Calculated properties

| Formula | Method | Remark | Result |
|---|---|---|---|
| Ru(CH2CHCH2)(CH2CCH2)* → Ru(CH2CHCH2)* + CH2CCH2* on Ru(0001) | harmonic transition-state theory on optB88-vdW//rev-vdW-DF2 | the same calculation in rev-vdW-DF2 missed its lab check on barriers | decadic logarithm of the forward rate coefficient in s⁻¹ at 200 °C 10.2; decadic logarithm of the forward rate coefficient in s⁻¹ at 300 °C 10.8; decadic logarithm of the forward rate coefficient in s⁻¹ at 400 °C 11.3; lg(k_rev/s⁻¹) at 300 °C, site-normalised, unit coverages 10.3 |
| the reaction Al(CH3)2Br* → Al(CH3)2* + Br* on Mo(321) | harmonic transition-state theory on RPBE//rev-vdW-DF2 | the barrier may be too low, as DFT didn't follow the whole path | decadic logarithm of the forward rate coefficient in s⁻¹ at 200 °C 11.2; decadic logarithm of the forward rate coefficient in s⁻¹ at 300 °C 11.5; decadic logarithm of the forward rate coefficient in s⁻¹ at 400 °C 11.6; lg(k_rev/s⁻¹) at 300 °C, site-normalised, unit coverages 2.0; log10 of the reaction probability per incident gas molecule at 300 °C 0.0 |